Simulation summary

Calculations on gaseous IrO2 (name: iridium dioxide) with binary-encounter-Bethe (BEB) theory on Hartree-Fock orbitals with an ωB97M-V threshold (remark: not checked against measurements; its ionization threshold is unsure; Hartree-Fock's electronic state may differ from DFT's) yield a total electron-impact ionization cross section at 100 eV of 6.99 Å², a total electron-impact ionization cross section at 200 eV of 6.04 Å², a total electron-impact ionization cross section at 500 eV of 3.82 Å² and a total electron-impact ionization cross section at 1000 eV of 2.38 Å².
Calculations on gaseous GeF3(NH2) (name: aminotrifluorogermane) with binary-encounter-Bethe (BEB) theory on Hartree-Fock orbitals with an ωB97M-V threshold (remark: not checked against measurements) yield a total electron-impact ionization cross section at 100 eV of 7.28 Å², a total electron-impact ionization cross section at 200 eV of 6.56 Å², a total electron-impact ionization cross section at 500 eV of 4.26 Å² and a total electron-impact ionization cross section at 1000 eV of 2.69 Å².
Calculations on gaseous InCl2(OH) (name: dichloro(hydroxo)indium) with binary-encounter-Bethe (BEB) theory on Hartree-Fock orbitals with an ωB97M-V threshold (remark: not checked against measurements) yield a total electron-impact ionization cross section at 100 eV of 11.0 Å², a total electron-impact ionization cross section at 200 eV of 9.07 Å², a total electron-impact ionization cross section at 500 eV of 5.54 Å² and a total electron-impact ionization cross section at 1000 eV of 3.42 Å².
With binary-encounter-Bethe (BEB) theory on Hartree-Fock orbitals with an ωB97M-V threshold, we obtain for gaseous P(O)H (name: hydridooxophosphorus) (remark: not checked against measurements) a total electron-impact ionization cross section at 100 eV of 4.74 Å², a total electron-impact ionization cross section at 200 eV of 3.82 Å², a total electron-impact ionization cross section at 500 eV of 2.27 Å² and a total electron-impact ionization cross section at 1000 eV of 1.38 Å².
With binary-encounter-Bethe (BEB) theory on Hartree-Fock orbitals with an ωB97M-V threshold, we obtain for gaseous BF3(py) (name: trifluoro(pyridine)boron) (remark: not checked against measurements) a total electron-impact ionization cross section at 100 eV of 14.5 Å², a total electron-impact ionization cross section at 200 eV of 12.6 Å², a total electron-impact ionization cross section at 500 eV of 7.90 Å² and a total electron-impact ionization cross section at 1000 eV of 4.94 Å².
With binary-encounter-Bethe (BEB) theory on Hartree-Fock orbitals with an ωB97M-V threshold, we obtain for gaseous AlH2(SH) (name: dihydrido(sulfanyl)aluminium) (remark: not checked against measurements) a total electron-impact ionization cross section at 100 eV of 7.22 Å², a total electron-impact ionization cross section at 200 eV of 5.29 Å², a total electron-impact ionization cross section at 500 eV of 2.91 Å² and a total electron-impact ionization cross section at 1000 eV of 1.72 Å².
With binary-encounter-Bethe (BEB) theory on Hartree-Fock orbitals with an ωB97M-V threshold, we obtain for gaseous Ti(vinyl)Cl3 (name: trichloro(vinyl)titanium) (remark: not checked against measurements; Hartree-Fock's electronic state may differ from DFT's) a total electron-impact ionization cross section at 100 eV of 15.9 Å², a total electron-impact ionization cross section at 200 eV of 12.5 Å², a total electron-impact ionization cross section at 500 eV of 7.33 Å² and a total electron-impact ionization cross section at 1000 eV of 4.44 Å².
Calculations on gaseous SnCl4(OH2) (name: aquatetrachlorotin) with binary-encounter-Bethe (BEB) theory on Hartree-Fock orbitals with an ωB97M-V threshold (remark: not checked against measurements) yield a total electron-impact ionization cross section at 100 eV of 16.7 Å², a total electron-impact ionization cross section at 200 eV of 13.1 Å², a total electron-impact ionization cross section at 500 eV of 7.55 Å² and a total electron-impact ionization cross section at 1000 eV of 4.54 Å².